Calculated properties

With GGA-PBEsol, we obtain for B2NP (Cm) (-0.75% biaxial strain in the (001) plane) a maximum distance from B to its first-shell neighbors of 1.935 Å and a strain perpendicular to the (001) plane of 0.299 %.
With GGA-PBE, we obtain for Mg2In2O5 (P6_3/mmc) (-1% biaxial strain in the (11-20) plane) a V/N of 13.3 Å³ per atom.
Calculations on Zr5Sn3 (P6_3/mcm) with BLYP yield an average DOS within approximately ±0.4 eV of the Fermi level of 0.736 states/eV per atom.
Calculations on Fe5Co4Pd (P4/m) (-1.6% uniaxial strain along [110]) with GGA-PBEsol yield an average DOS within approximately ±0.2 eV of the Fermi level of 0.795 states/eV per atom, a spin polarization ratio near the Fermi energy of -58.52 %, a max. atomic spin moment m_s of 2.738 Bohr magnetons and a uniaxial stress σ (positive in tension) of 0.138 GPa.
Calculations on Cd3MgCu2O6 (P31m) with r²SCAN yield a ρ of 5.846 g cm⁻³, an avg. NN distance r_NN of 2.001 Å, an a of 5.920 Å, a unit cell dimension c of 5.471 Å and a mean bond length between the Cu site and its 4 nearest neighbours of 2.001 Å.
With HSEsol, we obtain for spinel CoCr2O4 (Fd-3m) a max. atomic spin moment m_s of 2.454 Bohr magnetons.
Calculations on InGaScAlO6 (R3) (-1.5% uniaxial strain along [0001]) with GGA-PBE yield a V/N of 10.9 Å³ per atom.
With SevenNet-0 (machine-learned potential), we obtain for brookite TiO2 (Pbca) (+1.5% biaxial strain in the (100) plane) a frequency of the lowest Γ-point optical mode (negative values denote imaginary frequencies) of 93.42 cm⁻¹.
Calculations on Ti2Pt3SSe9 (P3m1) with PBE+D3(BJ) yield a V/N of 20.3 Å³ per atom.
With MACE-MPA-0 (machine-learned potential), we obtain for HfTi2TaO8 (Pm) a V/N of 11.7 Å³ per atom.
With r2SCAN+SOC, we obtain for In2AlAsSb2 (Pm) (+1% biaxial strain in the (010) plane) a V/N of 31.3 Å³ per atom.
Calculations on Sb6S2Se3Te4 (Cm) with PET-OMat-S+D3(BJ) (machine-learned potential) yield a bulk modulus B of 31 GPa.
With PET-MAD-S 1.6 (machine-learned potential), we obtain for WC-type TaAs (+3% biaxial strain in the (0001) plane, other dimensions held) an E(ε) − E(0) of 29.82 meV/atom and a mean in-plane normal stress in the tension-positive convention of 9.091 GPa.
Calculations on RhRu2Al3 (P-3m1) with LDA yield a V/N of 12.9 Å³ per atom.
Calculations on Sc2GeSiO7 (Cm) (-0.8% biaxial strain in the (001) plane) with GGA-PBEsol (remark: doubtful) yield an orientationally averaged effective hole mass (harmonic average) of 3.077 m₀.
Calculations on W2NbCrN4 (P3m1) (+2% biaxial strain in the (0001) plane) with r²SCAN yield a V/N of 10.1 Å³ per atom.